Calculated properties

r²SCAN+rVV10 gives amorphous C48B26N26 at 3.254 g/cm³ (remark: a learned potential made the glass; the glass is under strong stress; this method failed its lab check; its conductivities tend to be low) a Allen-Feldman thermal conductivity at 300 K of 2.19 W/(m K) and a thermal diffusivity at 300 K of 0.962 mm²/s. r²SCAN with HSE06's shift gives non-crystalline In2O3-SnO2-Ga2O3 (36 mol% In2O3 and 11 mol% Ga2O3, balance SnO2) (remark: a learned potential made the glass) a refractive index at 633 nm of 2.098. r²SCAN+rVV10 predicts that non-crystalline Hf0.48Y0.2Al0.17La0.15O0.7N0.7 (remark: a learned potential made the glass; this method failed its lab check; its conductivities tend to be low) has a Allen-Feldman thermal conductivity at 300 K of 0.723 W/(m K) and a thermal diffusivity at 300 K of 0.324 mm²/s. r2SCAN gives non-crystalline HfO2–ZrO2–Al2O3 (64.5 mol% HfO2, 26.2 mol% ZrO2, 9.3 mol% Al2O3) (remark: a learned potential made the glass) a static dielectric constant of 18.724. r²SCAN+rVV10 gives non-crystalline Ta2O5–Y2O3–TiO2 (55.7 mol% Ta2O5, 33 mol% Y2O3, 11.3 mol% TiO2) (remark: a learned potential made the glass) an electronic dielectric constant of 4.30 and a static dielectric constant of 20.5. r²SCAN+rVV10 predicts that non-crystalline SnO2-Ga2O3-In2O3 (26.8 mol% Ga2O3 and 7.4 mol% In2O3, balance SnO2) (remark: a learned potential made the glass; this method failed its lab check; its conductivities tend to be low) has a Allen-Feldman thermal conductivity (600 K) of 0.955 W/(m K). r2SCAN gives a-Fe68B23Cr9 (remark: a learned potential made the glass) a density of 7.18 g/cm³. r²SCAN+rVV10 gives non-crystalline Se48As24Ga14Sb14 (remark: a learned potential made the glass) a harmonic heat capacity (100 K) of 0.212 J/(g K), a harmonic heat capacity (150 K) of 0.253 J/(g K), a harmonic heat capacity (200 K) of 0.272 J/(g K), a harmonic heat capacity (250 K) of 0.282 J/(g K), a harmonic heat capacity (300 K) of 0.287 J/(g K) and a harmonic heat capacity (400 K) of 0.293 J/(g K). r²SCAN+rVV10 predicts that amorphous P14Se86 (remark: a learned potential made the glass) has a density of 4.035 g/cm³, a Young's modulus of 13.375 GPa, a mean coordination of 2.143, a mean bond length of 2.325 Å and a formation energy of 0.068 eV/atom. r²SCAN+rVV10 gives non-crystalline Ge40Te39Sb21 (remark: a learned potential made the glass) a density of 5.600 g/cm³, a Young's modulus of 29.978 GPa, a mean coordination of 3.120, a mean bond length of 2.711 Å and a formation energy of 0.084 eV/atom. r²SCAN+rVV10 gives amorphous Zn77In13Si10 oxide (remark: a learned potential made the glass) a harmonic heat capacity (100 K) of 0.228 J/(g K), a harmonic heat capacity (150 K) of 0.322 J/(g K), a harmonic heat capacity (200 K) of 0.393 J/(g K), a harmonic heat capacity (250 K) of 0.445 J/(g K), a harmonic heat capacity (300 K) of 0.484 J/(g K) and a harmonic heat capacity (400 K) of 0.532 J/(g K). r²SCAN+rVV10 predicts that amorphous Hf38Zr29La21Mg12 oxide (remark: a learned potential made the glass; this method failed its lab check; its conductivities tend to be low) has a Allen-Feldman thermal conductivity (600 K) of 0.952 W/(m K). r²SCAN+rVV10 predicts that non-crystalline Ta2O5–WO3 (56.2 mol% Ta2O5, 43.8 mol% WO3) (remark: a learned potential made the glass; this method failed its lab check; its conductivities tend to be low) has a Allen-Feldman thermal conductivity (600 K) of 0.674 W/(m K). r²SCAN+rVV10 predicts that non-crystalline Sb34Se25Te23Ge18 (remark: a learned potential made the glass; this method failed its lab check; its conductivities tend to be low) has a Allen-Feldman thermal conductivity (600 K) of 0.162 W/(m K). r²SCAN+rVV10 gives non-crystalline ZnO–In2O3–ZrO2–Ga2O3 (42.8 mol% ZnO, 18.9 mol% In2O3, 31.4 mol% ZrO2, 6.9 mol% Ga2O3) (remark: a learned potential made the glass) a density of 5.91 g/cm³. r²SCAN+rVV10 gives non-crystalline Hf0.89Al0.11O0.91N0.69 (remark: a learned potential made the glass) a density of 9.40 g/cm³.